## GaIn3Sc3N7 (Cm), neutral N-site vacancy (site 2 of 7), pure-element reservoirs, 42-atom supercell
DFT-PBEsol results
E_f: 1.30 eV

## RbCuTe (P4/nmm), (100) surface, 4.7 Å film
HSEsol results
computed direct band gap: 1.282 eV

## InCl (Cmcm), (001) surface, 6.7 Å film
DFT-r2SCAN results
conduction band minimum below the vacuum level: 3.08 eV

## HfTi3O8 (I-42m)
DFT-r2SCAN results
density ρ: 6.132 g cm⁻³
average nearest-neighbor distance ⟨dNN⟩: 1.899 angstrom
cell length a: 4.847 angstrom
c: 10.38 angstrom
average nearest-neighbor distance around Ti (CN = 4): 1.895 angstrom

## ZrO2 (zirconia) (P4_2/nmc), (100)-oriented surface, 3.6 Å thick film
HSE06@PBE results
conduction band minimum below the vacuum level: 1.89 eV
experiment: ZrO2 (phase not stated): electron affinity = 2.07 eV

## MoSeTe (P3m1), 2D sheet, number of layers: 1
DFT (LDA) results
remark: doubtful
ionization potential: 5.75 eV

## Be2CaCS (P3m1), P at the S position, at a (0001) biaxial strain of +1.2% (ordered structure's axes), site fraction 1/6
DFT-HSE06 results
remark: doubtful
total magnetization of the cell: 0.000 Bohr magnetons
largest on-site spin moment: 0.000 Bohr magnetons

## HfSn3S8 (Cm), Bi substituting for Sn (site 3 of 3), 1 in 6
DFT (LDA) results
remark: doubtful: the moment doesn't fit the electron count, so bands are partly filled on this k-mesh
computed occupied-unoccupied gap: 0.000 eV

## Cd2PI (R3m), (11-20)-oriented surface, 8.7 Å thick film
CHGNet 0.3.0 (machine-learned potential) results
specific surface energy: 0.18 J/m²

## Li4WO4 (I4/m), (101) surface, 5.9 Å film
DFT-PBE results
average nearest-neighbor distance ⟨dNN⟩: 1.916 angstrom
z_max − z_min of the slab's atomic positions: 4.896 angstrom
minimum interatomic distance: 1.879 angstrom

## Mg3ZnO4 (R-3m), H substituting for O (next to 6 Mg), 1 in 36
DFT-r2SCAN results
remark: doubtful: it includes the strain energy of another functional's geometry
substitutional energy: 7.37 eV

## ordered CuIn0.5Ga0.5O2 (P-3m1), (10-10)-oriented surface, 8.2 Å thick film
rSCAN results
remark: doubtful: it includes the strain energy of another functional's geometry
specific surface energy: 0.78 J/m²

## RuMo3Si8 (Cmmm), neutral Mo vacancy (site 1 of 2), 24-atom cell
DFT-PBEsol results
density of states within about 0.4 eV of the Fermi energy: 0.366 states/eV per atom

## ZnMg2O3 (C2/m), neutral O-site vacancy (next to 6 Mg), -1% biaxial strain in the (11-20) plane (cubic {110}), 24-atom supercell, referenced to the pure elements
DFT-PBEsol results
E_f: 6.85 eV

## FeLa2LiO6 (R-3), Co at the Fe position, on 1 of 4 sublattice sites
PBEsol+U results
total magnetization of the cell: 11 Bohr magnetons
largest on-site spin moment: 2.798 Bohr magnetons

## TiHfMgSrO6 (Pmmm)
MACE-MPA-0 (machine-learned potential) results
remark: doubtful: the cell and its end members may not have kept one structure
mixing enthalpy with respect to P4/mmm Sr2HfTiO6 and P4/mmm Mg2HfTiO6: 4.297 meV/atom

## ordered HfTa0.5Nb0.5C2 (P4/mmm), (110)-oriented surface, 9.1 Å thick film
RPBE results
computed energy gap: 0.00 eV

## PdAuSn8 (C222), (010) surface, 11.5 Å film
PET-MAD-S 1.6 (machine-learned potential) results
specific surface energy: 0.41 J/m²

## TiSe (titanium monoselenide) (Pnma), (010)-oriented surface, 3.4 Å thick film
DFT-PBE results
remark: doubtful: it includes the strain energy of another functional's geometry
specific surface energy: 0.56 J/m²

## ordered W0.5Mo0.5 (Cmmm), (100)-oriented surface, 4.8 Å thick film
DFT-PBE results
average nearest-neighbor distance ⟨dNN⟩: 2.666 angstrom
z_max − z_min of the slab's atomic positions: 3.008 angstrom
minimum interatomic distance: 2.649 angstrom

## AlSc2 (P6_3/mmc), (10-10)-oriented surface, 8.4 Å thick film
DFT-PBEsol results
E_vac − EF: 3.68 eV

## Cd2Be2S3Te (P3m1), (11-20) surface, 9.8 Å film
DFT-PBEsol results
ionization potential: 5.14 eV

## AgCo (R-3m), (11-20)-oriented surface, 8.1 Å thick film
DFT-PBE results
average nearest-neighbor distance ⟨dNN⟩: 2.505 angstrom
z_max − z_min of the slab's atomic positions: 7.118 angstrom
minimum interatomic distance: 2.286 angstrom

## Nb2C (diniobium carbide) (P-3m1), N at the C position, 25% N substitution
DFT-r2SCAN results
density of states within about 0.4 eV of the Fermi energy: 0.396 states/eV per atom